First-principles data

* amorphous gallium-zinc oxide (5:1 Ga:Zn), O atom (bonded to 3 Ga; 3.62 Å from the defect) at an O vacancy (charge +2; the missing O was bonded to 4 Ga; nearest metals Ga at 1.9 Å, Ga at 2.1 Å, Ga at 2.2 Å, Ga at 2.4 Å and Ga at 3.6 Å): r2SCAN (remark: such values missed their lab check; a learned potential made the glass) ¹⁷O quadrupole coupling constant (C_Q) 5.76 MHz, electric field gradient asymmetry parameter 0.59
* the reaction MoH2Cp2* + H* → MoHCp2* + H2* on Mo(110) precovered with 11.4 H per nm², 1.75 nm² cell: RPBE//rev-vdW-DF2 (remark: the barrier may be far too high, as the path may not begin at the reactant's lowest pose; the clean surface's value is doubtful; the clean surface's cell may differ in width) transition-state energy relative to that on the clean surface, both referenced to the gas phase 1.37 eV
* the transition state of the gas-phase ligand exchange MoO2Cl2 + Si2H6 → MoH(O)2Cl + SiH3SiH2Cl, singlet path: ωB97X-D3(BJ) incipient Si–Cl bond distance 2.36 angstrom, MBO(Si···Cl) for the bond being formed 0.60
* BN (F-43m), cleavage on the (110) plane, cut between atomic planes 1.28 Å apart, with B and N outermost on both sides: r2SCAN (remark: on a k-mesh that may miss the band edges) calculated Eg with the two halves rigidly pulled apart by 0.15 Å 4.88 eV, calculated Eg with the two halves rigidly pulled apart by 0.3 Å 4.72 eV, calculated Eg with the two halves rigidly pulled apart by 0.45 Å 4.47 eV, calculated Eg with the two halves rigidly pulled apart by 0.6 Å 4.10 eV, calculated Eg with the two halves rigidly pulled apart by 0.8 Å 3.64 eV, calculated Eg with the two halves rigidly pulled apart by 1.05 Å 3.34 eV
* wurtzite Al0.67Sc0.33N with 8.33% Lu on the cation sublattice, zero stress, one Al28Sc16Lu4N48 special quasirandom structure (SQS), single-domain: HSE06 (remark: the same calculation in r2SCAN+rVV10 missed its lab check) d33 28.9 pm/V, d31 -10.5 pm/V, d15 -2.3 pm/V, clamped-film piezoelectric coefficient d33,f along c 14.01 pm/V
* CH3 overlayer on Pt(111), 1.29 nm² surface supercell: rev-vdW-DF2 E_ads per adsorbate at 0.8 nm⁻² (average, negative = bound) -2.28 eV, E_ads per adsorbate at 3.1 nm⁻² (average, negative = bound) -2.26 eV, E_ads per adsorbate at 4.7 nm⁻² (average, negative = bound) -2.24 eV, E_ads per adsorbate at 6.2 nm⁻² (average, negative = bound) -2.20 eV, E_ads per adsorbate at 7.8 nm⁻² (average, negative = bound) -2.11 eV, E_ads per adsorbate at 9.3 nm⁻² (average, negative = bound) -1.97 eV
* threefold-coordinated Ga atom with one dangling bond and three N neighbours, near the interface between SiO2 and the polar faces of GaN, 0.7 Å into the GaN from interface 1, the Ga face, (0001), of GaN against SiO2, total charge 0, reaction: Ga-H + H′2 → Ga-H′ + HH′: HSE06 (remark: one path at one site in one model; an end point may not be fully relaxed; more than one step, with one saddle converged; not checked against measurements) energy of the transition state with respect to a lone neutral passivated site and a free H2 molecule 1.21 eV
* otherwise H-passivated Si(001)-(2×1) surface, band of the twist of SiH2 bonded to Cl and Si (one mode per cell) at the reacting site after the step SiH2Cl2(g) → SiH2Cl* + Cl* (at the two atoms of one dimer (bare Si and bare Si)), 2.4 nm² supercell: PBEsol (remark: the product may have lower forms) vibrational frequency in the harmonic approximation 653 cm⁻¹